Pb2ZrSnO6 in R3m; mBJ; hole effective mass (harmonic mean over directions): 0.934 mₑ